Ca3 In3 Pt2 (space group P6̄2m), (101̄0) facet, 6.4 Å slab by r2SCAN (remark: doubtful) -> near-Fermi-level density of states (DOS, window half-width ≈ 0.2 eV) 0.717 states/eV per atom
Ca2 P1 Pt1 (space group Amm2), (010) facet, 8.6 Å slab by HISS -> near-Fermi-level density of states (DOS, window half-width ≈ 0.2 eV) 0.409 states/eV per atom
B1 Pd1 Pt2 (space group Cmcm) by PBEsol -> near-Fermi-level density of states (DOS, window half-width ≈ 0.2 eV) 0.482 states/eV per atom, G_VRH 57.04 GPa, modulus of elasticity (Hill average) 158.8 GPa, νH 0.392, polycrystalline P-wave velocity 4.470 km s⁻¹, polycrystalline transverse sound velocity 1.886 km s⁻¹
Al1 Ga2 Zr1 (space group I4̄m2), (100) facet, 7.7 Å slab by HISS -> near-Fermi-level density of states (DOS, window half-width ≈ 0.2 eV) 0.386 states/eV per atom